DFT results

| crystal | symmetry | system | theory | remark | result |
|---|---|---|---|---|---|
| CsHgZn3As3 | Pmm2 | - | PBEsol | - | frequency of the lowest Γ-point optical mode (negative values denote imaginary frequencies) -54.85 cm⁻¹; reflectivity R(λ = 589 nm) 46.11 %; refractive index at a wavelength of 589 nm 4.302; absorption index k at 589 nm 1.954; refractive index at a wavelength of 193 nm 0.908; absorption index k at 193 nm 1.939 |
| Mg3W2N6 | I4/mmm | - | PET-MAD-S 1.6 (machine-learned potential) | - | frequency of the lowest Γ-point optical mode (negative values denote imaginary frequencies) -154.5 cm⁻¹ |
| C15 ZrCo2 | Fd-3m | - | LDA | - | frequency of the lowest Γ-point optical mode (negative values denote imaginary frequencies) 102.8 cm⁻¹ |
| GeH3Cl | Cmc21 | under 4 GPa | r2SCAN+D3(BJ) | - | frequency of the lowest Γ-point optical mode (negative values denote imaginary frequencies) 62.49 cm⁻¹ |
| AcCd2BiO6 | R3 | - | PBEsol | - | frequency of the lowest Γ-point optical mode (negative values denote imaginary frequencies) 81.77 cm⁻¹ |
| Pd5PbP | P4/mmm | - | PET-OMAD-S (machine-learned potential) | - | frequency of the lowest Γ-point optical mode (negative values denote imaginary frequencies) 72.66 cm⁻¹ |
| K2Sc2Bi2S | I4/mmm | - | rVV10 | - | frequency of the lowest Γ-point optical mode (negative values denote imaginary frequencies) 54.88 cm⁻¹ |
| Mg3Au4Ga | P4/mmm | - | MACE-MPA-0 (machine-learned potential) | - | frequency of the lowest Γ-point optical mode (negative values denote imaginary frequencies) 27.73 cm⁻¹ |
| LiAgSc2Se4 | I-4 | - | PBEsol | - | frequency of the lowest Γ-point optical mode (negative values denote imaginary frequencies) 33.84 cm⁻¹; relative permittivity εr (electronic contribution, averaged over directions) 6.375; static refractive index n(0) averaged over directions 2.525; ne − no -0.006 |
| V6CrRu | Cmmm | - | SevenNet-l3i5 (machine-learned potential) | - | frequency of the lowest Γ-point optical mode (negative values denote imaginary frequencies) 88.32 cm⁻¹ |
| Mg3BN3 | P4/mmm | +0.75% biaxial strain in the (100) plane | HSE06 | - | frequency of the lowest Γ-point optical mode (negative values denote imaginary frequencies) 151.3 cm⁻¹ |
| C7H4NiO2S7 | C2/c | under 4 GPa | rVV10 | - | frequency of the lowest Γ-point optical mode (negative values denote imaginary frequencies) 50.14 cm⁻¹ |
| Rb2KCu3P2 | R-3m | - | MACE-MPA-0 (machine-learned potential) | - | frequency of the lowest Γ-point optical mode (negative values denote imaginary frequencies) 38.69 cm⁻¹ |
| SrLaFeSnO6 | Pc | - | PET-OMat-S (machine-learned potential) | not the ground state | frequency of the lowest Γ-point optical mode (negative values denote imaginary frequencies) 85.00 cm⁻¹ |
| CuAlSiO4 | I-4 | - | SevenNet-0+D3(BJ) (machine-learned potential) | - | frequency of the lowest Γ-point optical mode (negative values denote imaginary frequencies) 27.52 cm⁻¹ |
| Pt4CoCu5 | C2/m | - | SevenNet-l3i5 (machine-learned potential) | - | frequency of the lowest Γ-point optical mode (negative values denote imaginary frequencies) 57.69 cm⁻¹ |